First-principles data

Compound  Space group  Method  Root-mean-square Fermi velocity [10⁵ m/s]  Plasma frequency along a [eV]  Plasma frequency along b [eV]  Plasma frequency along c [eV]
Mo$_{3}$Ir  Pm$\bar{3}$n  DFT-r2SCAN  3.17  4.32  4.32  4.32
Hf$_{4}$PdAg  P4/mmm  DFT-r2SCAN  4.18  4.10  4.10  2.80
InTaS$_{2}$  P$\bar{6}$m2  DFT-r2SCAN  5.67  4.04  4.04  2.86
Zr$_{3}$Ti$_{3}$N  Fd$\bar{3}$m  DFT-r2SCAN  1.49  1.52  1.52  1.52